Simulation summary

When a neutral Ni vacancy (site 1 of 2) in CoNi2CuAl4 (P4mm) (32-atom cell) is calculated with PBEsol+DMFT, the largest lasting moment of a d shell in the paramagnet is 0.307 μB and the largest instantaneous moment of a d shell is 1.342 μB.

When a neutral Pd vacancy (site 2 of 4) in Cr2Pd9Sb (P4/mmm) (24-atom cell, from the pure elements) is calculated with DFT (PBEsol), the defect formation energy is 1.82 eV.

When a (11-20)-oriented surface of C2GaMgV4 (P-6m2) (7.3 Å thick layer) is calculated with hybrid DFT (HSE06) (remark: doubtful: it includes the strain energy of another functional's geometry), the surface energy is 2.61 J/m2.

When Cd8S2Se5Te (Cm) is calculated with hybrid DFT (HSE06), the calculated widest gap near the Fermi level is 1.167 eV and the calculated gap between filled and empty levels is 1.167 eV.

We ran rVV10 on a cadmium-on-nickel substitution in O1-nickel dioxide (11.1% Cd-doped) (remark: doubtful: the moment doesn't fit the electron count, so bands are partly filled on this k-mesh) and found that its net spin moment of the cell is 0.625 μB and its largest spin moment on one atom is 0.085 μB.

We ran DFT (r2SCAN) on a (0 0 1)-oriented surface of AsPdS (P213) (5.9 Å thick layer) and found that its mean distance to the nearest neighbour is 2.298 Å, its distance between the film's outermost nuclei is 4.275 Å and its shortest distance between two atoms is 2.224 Å.

When Br6PtRa (R-3m) is calculated with PET-MAD-S 1.6 (machine-learned potential), the volume is 32.5 Å³/atom.

We ran DFT (PBEsol) on a (010) film of Co5Pt6Cu (about 11 Å thick ({110} on the underlying tetragonal axes)) and found that its lattice constant a is 3.773 Å, its lattice constant b is 7.285 Å, its mean distance to the nearest neighbour is 2.554 Å and its height between the outermost atoms is 9.455 Å.

We ran DFT (r2SCAN) on Pd substituting for W (site 2 of 2) in TiW2NbO8 (Pmm2) (1 in 4) and found that its substitution energy is -0.57 eV.

When neutral titanium on the hafnium site in HfS2Se2Ti (C2/m) (36-atom cell, chemical potentials of the pure elements) is calculated with HSE06+D3(BJ) (remark: doubtful: it includes the strain energy of another functional's geometry), the defect formation energy is 1.02 eV.

When a (1 0 0)-oriented surface of Au2PdSn6 (C2/m) (10.1 Å thick layer) is calculated with DFT (r2SCAN) (remark: doubtful), the density of states within about 0.2 eV of the Fermi level is 0.513 states/eV per atom.

We ran PET-OMat-S (machine-learned potential) on As4Mg2Sr3 (C2/m) and found that its energy of formation is -0.97 eV/atom.

When SrTi3O7 (P21/m) is calculated with DFT (PBEsol), the energy of formation is -3.21 eV/atom.

We ran MACE-MPA-0 (machine-learned potential) on a (1 1 0)-oriented surface of Ce2Si7 (Cmmm) (17.1 Å thick layer) and found that its surface energy is 0.98 J/m2.

When a sodium-on-zinc substitution in spinel zinc gallate (Fd-3m) (1 out of 8) is calculated with hybrid DFT (HSE06) (remark: doubtful: it includes the strain energy of another functional's geometry), the substitution energy is 3.27 eV.

When a neutral scandium monovacancy (next to 3 C) in C3NSc8 (R-3m) (simulation box of 24 atoms) is calculated with DFT (r2SCAN), the density of states within about 0.4 eV of the Fermi level is 0.636 states/eV per atom.

When Pd substituting for Au in Y5Ru2Au (Fmmm) (1 in 4) is calculated with r2SCAN+SOC, the density of states within about 0.4 eV of the Fermi level is 0.745 states/eV per atom.

When a (1 0 0)-oriented surface of BaNi3P2 (C2/m) (6.6 Å thick layer) is calculated with r2SCAN+rVV10, the work function is 2.44 eV.

We ran hybrid DFT (HSE06) on a (1 1 0)-oriented surface of NiRuSc2 (Fm-3m) (4.4 Å thick layer) (remark: doubtful) and found that its density of states within about 0.2 eV of the Fermi level is 0.447 states/eV per atom.

When the (010) surface of Mg2CdSe3 (Cc) (19.0 Å film) is calculated with DFT (PBEsol), the surface energy is 0.43 J/m2.

We ran DFT (PBEsol) on a (0 1 0)-oriented surface of Ca2SrTe3 (Immm) (6.4 Å thick layer) and found that its surface energy is 0.32 J/m2.

When C4LuMn4Sc (F222) is calculated with SOGGA11, the volume is 11.3 Å³/atom.

We ran BEEF-vdW on Ac4Mg2NNi2O11 (P4/mmm) (middle dopant pair) (remark: doubtful: it includes the strain energy of another functional's geometry) and found that its interaction energy of the pair (negative for attraction) is 0.075 eV.

We ran r2SCAN+rVV10 on the (110) surface of TaMn4Al3 (P4/mmm) (4.2 Å film) and found that its surface energy is 1.89 J/m2.